crystal & case & theory & remark & nuclear quadrupole coupling constant C_Q of ¹⁷O [MHz] & quadrupolar asymmetry parameter η_Q \\
\hline
amorphous InGaZnO4 (cooled at 270 K/ps) & O atom (bonded to 1 In, 1 Ga and 2 Zn; 3.86 Å from the defect) at interstitial H (charge -1; as H on metal; nearest metals Ga at 1.6 Å, Ga at 2.0 Å, In at 2.6 Å, Zn at 3.5 Å and Zn at 3.5 Å) & r²SCAN & such values missed their lab check; a learned potential made the glass; usually not the lowest form at this charge & 2.48 & 0.60 \\